Al4PAsSb2 in P3m1 by DFT (PBEsol) → average electron effective mass 0.21 m₀
BaPbHgO2Br2 in Cm by DFT (PBEsol) → average electron effective mass 0.69 m₀
Ca4BiSb3O14 in C2/m by r2SCAN meta-GGA → average electron effective mass 0.37 m₀
AlB2P2As in C2 by r²SCAN+SOC → average electron effective mass 0.31 m₀
NiRe2O8 in P-3m1 by rVV10 (remark: doubtful) → average electron effective mass 5.66 m₀
Ba2Nb2O7 in C2/m by r2SCAN meta-GGA → average electron effective mass 0.58 m₀
ordered GaTe0.25Se0.25S0.5 in Pm by DFT-LDA → average electron effective mass 0.18 m₀
Pb4Cd3Te2SSe4 in Cm by r2SCAN meta-GGA → average electron effective mass 0.28 m₀
InAl4P4Sb in Imm2 by v2-sregTM → average electron effective mass 0.40 m₀
Y4N2STe2 in C2/m by GLLB-SC (remark: doubtful) → average electron effective mass 0.70 m₀
Ga2AlB2P5 in Cm by DFT (PBEsol) → average electron effective mass 0.34 m₀
MgAs2 in Pna21 by vdW-DF-cx → average electron effective mass 0.47 m₀